Simulation summary

a free-standing (-101) film of 8 cation layers cut from monoclinic (P21/c) HfO2, with 1 × (O replaced by NH) on each face per 35 Å² cell by r²SCAN+rVV10 (remark: not checked against measurements; sensitive to the arrangement of H; the k-mesh can miss a band edge) -> ionisation potential averaged over the two faces 5.64 eV, average electron affinity (EA) of the top and bottom surfaces 1.75 eV, calculated Eg (counting any surface states) 3.9 eV
free-standing (001) slab of polar orthorhombic (Pca21) ZrO2 with 6 cation layers, polar axis: c, biaxial strain: -3%, adsorbates per 25 Å² cell: 1 OH⁻ (positive face) + 1 H⁺ (negative face) by one-shot HSE06 on r²SCAN+rVV10 orbitals and geometries (remark: this method missed its lab check; sensitive to the arrangement of H; the k-mesh can miss a band edge) -> ionization energy (IE) from the bulk VBM at the face with positive polarization charge 7.35 eV, IP (bulk VBM, P⁻ surface) 8.09 eV